First-principles data

Within DFT-PBEsol, the Ba-Al-Sn compound Ba$_{2}$Al$_{3}$Sn (space group Pmm2, #25) (constrained to the Ba$_{2}$Ga$_{3}$Sn lattice) is found to have a mean nearest-neighbour (NN) spacing of 2.896 Å and an average of the 3 shortest interatomic distances from the Al site of 2.569 Å.